Calculated properties

When TaCo2Cu [I4/mmm] is calculated with r²SCAN, the absolute value of the spin moment μS at the Co site (SOC included) is 1.36 Bohr magnetons.
We ran r²SCAN on FeCo2Pt5 [Pbam] and found that its absolute value of the spin moment μS at the Fe site (SOC included) is 3.38 Bohr magnetons, its absolute value of the spin moment μS at the Co site (SOC included) is 2.20 Bohr magnetons, its absolute value of the spin moment μS at the Pt site (SOC included) is 0.34 Bohr magnetons and its spin contribution to the total magnetic moment with SOC is 9.09 μB per formula unit.
When monoclinic Pd4Pt7Sb [C2/m] is calculated with r²SCAN, the absolute value of the spin moment μS at the Pd site (SOC included) is 0.00 Bohr magnetons and the absolute value of the spin moment μS at the Pt site (SOC included) is 0.00 Bohr magnetons.
We ran r²SCAN+rVV10 on Sr2RhIr [Cm] and found that its absolute value of the spin moment μS at the Rh site (SOC included) is 0.59 Bohr magnetons and its absolute value of the spin moment μS at the Ir site (SOC included) is 0.54 Bohr magnetons.
We ran r²SCAN+U on trigonal CeNiPuO6 [P-31c] and found that its absolute value of the spin moment μS at the Ni site (SOC included) is 1.67 Bohr magnetons and its absolute value of the spin moment μS at the Pu site (SOC included) is 1.99 Bohr magnetons.
We ran r²SCAN+rVV10 on triclinic TlOsCl5 [P-1] and found that its absolute value of the spin moment μS at the Os site (SOC included) is 1.06 Bohr magnetons.
When orthorhombic TlPuWO6 [Imma] is calculated with r²SCAN+U, the absolute value of the spin moment μS at the Pu site (SOC included) is 2.57 Bohr magnetons and the spin contribution to the total magnetic moment with SOC is 2.84 μB per formula unit.
We ran r²SCAN+rVV10 on monoclinic Cm2SBr4 [C2/c] and found that its Cm spin moment magnitude (with SOC) is 6.56 Bohr magnetons.
We ran r²SCAN on NiTeS [Pmn21] and found that its absolute value of the spin moment μS at the Ni site (SOC included) is 1.07 Bohr magnetons.
When CsCaNpBr6 [P-31c] is calculated with r²SCAN+U, the absolute value of the spin moment μS at the Np site (SOC included) is 3.65 Bohr magnetons and the spin contribution to the total magnetic moment with SOC is 3.88 μB per formula unit.
When orthorhombic NpRuSbH2 [Cmcm] is calculated with r²SCAN, the absolute value of the spin moment μS at the Np site (SOC included) is 3.23 Bohr magnetons and the spin contribution to the total magnetic moment with SOC is 4.07 μB per formula unit.
When orthorhombic HfFeSn [Cmcm] is calculated with r²SCAN, the absolute value of the spin moment μS at the Hf site (SOC included) is 0.29 Bohr magnetons and the absolute value of the spin moment μS at the Fe site (SOC included) is 2.27 Bohr magnetons.
When tetragonal Hf5Fe4Ir [P4/mmm] is calculated with r²SCAN, the absolute value of the spin moment μS at the Fe site (SOC included) is 1.18 Bohr magnetons and the absolute value of the spin moment μS at the Ir site (SOC included) is 0.20 Bohr magnetons.
When Sr3Ni4Ir2 [C2/m] is calculated with r²SCAN, the absolute value of the spin moment μS at the Ni site (SOC included) is 0.26 Bohr magnetons and the absolute value of the spin moment μS at the Ir site (SOC included) is 0.26 Bohr magnetons.
When monoclinic Tl3YPu2S6 [C2/m] is calculated with r²SCAN+rVV10, the absolute value of the spin moment μS at the Pu site (SOC included) is 4.53 Bohr magnetons.
We ran r²SCAN on YbFe2Al10 [Cmcm] and found that its absolute value of the spin moment μS at the Fe site (SOC included) is 1.00 Bohr magnetons.
When orthorhombic CrU2N3 [Immm] is calculated with r²SCAN, the absolute value of the spin moment μS at the Cr site (SOC included) is 1.89 Bohr magnetons and the absolute value of the spin moment μS at the U site (SOC included) is 1.24 Bohr magnetons.
When monoclinic Cs2Zn2PuTe4 [C2/m] is calculated with r²SCAN+rVV10, the absolute value of the spin moment μS at the Pu site (SOC included) is 5.14 Bohr magnetons and the spin contribution to the total magnetic moment with SOC is 5.52 μB per formula unit.
We ran r²SCAN on tetragonal Pd6PtCu2 [P42/mnm] and found that its absolute value of the spin moment μS at the Pd site (SOC included) is 0.21 Bohr magnetons, its absolute value of the spin moment μS at the Pt site (SOC included) is 0.27 Bohr magnetons and its spin contribution to the total magnetic moment with SOC is 1.51 μB per formula unit.
When orthorhombic Ce2UN4 [Pbam] is calculated with r²SCAN, the absolute value of the spin moment μS at the Ce site (SOC included) is 0.69 Bohr magnetons, the absolute value of the spin moment μS at the U site (SOC included) is 0.30 Bohr magnetons and the spin contribution to the total magnetic moment with SOC is 1.92 μB per formula unit.
When tetragonal Co2NiPt [I-4m2] is calculated with r²SCAN, the absolute value of the spin moment μS at the Co site (SOC included) is 2.07 Bohr magnetons, the absolute value of the spin moment μS at the Ni site (SOC included) is 0.82 Bohr magnetons, the absolute value of the spin moment μS at the Pt site (SOC included) is 0.40 Bohr magnetons and the spin contribution to the total magnetic moment with SOC is 5.03 μB per formula unit.
When trigonal ZnCoPuO6 [P-31c] is calculated with r²SCAN+U, the absolute value of the spin moment μS at the Pu site (SOC included) is 1.16 Bohr magnetons and the spin contribution to the total magnetic moment with SOC is 0.95 μB per formula unit.
We ran r²SCAN on monoclinic Gd3Bi2O8 [Cm] and found that its absolute value of the spin moment μS at the Gd site (SOC included) is 6.81 Bohr magnetons.
We ran r²SCAN on monoclinic ordered FeTe1.5Se0.5 [Pm] and found that its absolute value of the spin moment μS at the Fe site (SOC included) is 3.16 Bohr magnetons.